Calculated properties

TS2 for Ti–O bond cleavage in Ti(OH)3-OTi(OH)3 (TiO2 cluster model) by aqueous HF2⁻, 2 further explicit waters, etchant at 1 mol/L, a path on which the metal first binds the new group; at this point: Ti-F forms
functional: ωB97M-V/SMD//B3LYP-D4
Ti-O Wiberg bond order (bond to the leaving group): 0.74
intrinsic atomic orbital charge on the central Ti: 1.42 e
intrinsic atomic orbital charge on the leaving O: -0.74 e
Ti-F Wiberg bond order (forming bond): 0.14